Simulation summary

| Compound | Space group | Theory | Result |
|---|---|---|---|
| ScSrGe | P4/nmm, tetragonal | DFT (r2SCAN) | volume 28 Å3/atom |
| PtPbS | P213, cubic | hybrid DFT (HSE06) | calculated E_g (direct) 0.67 eV |
| Ta2IrAl3 | P63/mmc | DFT (r2SCAN) | bulk modulus K 202 GPa |
| K4O2F2 | Cmmm, orthorhombic | the Bethe-Salpeter equation for an X-ray absorption spectrum (on r²SCAN's bands) | BSE absorption cross-section at the first O K-edge peak 5.41 Mb |